Computed values

PBEsol predicts that a (010)-oriented AuCu3Sn4 surface (space group #12) (6.3 Å thick) has a mean nearest-neighbor separation of 2.588 Å, a slab thickness between the outermost nuclei of 4.307 Å and a separation of the closest pair of atoms of 2.473 Å.
PBE gives a (111)-oriented Ta surface (space group #229) (3.8 Å thick) a mean nearest-neighbor separation of 2.566 Å, a slab thickness between the outermost nuclei of 2.421 Å and a separation of the closest pair of atoms of 2.421 Å.